First-principles data

DFT-r2SCAN predicts that FeAu₂In₂ in P3̄m1, #164 has a total magnetic moment per atom of 0.63 Bohr magnetons per atom.
DFT-PBEsol predicts that SrCaS₂O₈ in R3̄, #148 (+0.8% axial strain in the [0001] direction) has a mean atomic volume of 12.8 Å³/atom.
DFT-HSE06 gives Nb2TaVGe2 in Immm a mean atomic volume of 16.1 Å³/atom.
AM05 predicts that LaMn₂GeSi in I4mm, #107 (+1.5% equibiaxial strain in (001), other strain components zero) has a near-Fermi-level density of states (DOS, window half-width ≈ 0.2 eV) of 0.660 states/eV per atom, a spin polarization near EF of -19.55 % and a maximum spin magnetic moment on a single atom of 1.875 Bohr magnetons.
DFT-HSE06 gives silver pyrosilicate (Ag₆Si₂O₇) in P2/c, #13 (remark: doubtful: the cell may not be fully relaxed) a calculated electronic band gap of 1.37 eV.
DFT-HSE06 gives ScSbS in P4/nmm, #129 (remark: doubtful) a calculated electronic band gap of 0.28 eV.
DFT-r2SCAN gives Sn3Si2 in R-3m (at 1 GPa) a mean atomic volume of 28.2 Å³/atom.
WC predicts that GeSiC in Ima2, #46 (external pressure of 6 GPa) has a near-Fermi-level density of states (DOS, window half-width ≈ 0.2 eV) of 0.363 states/eV per atom.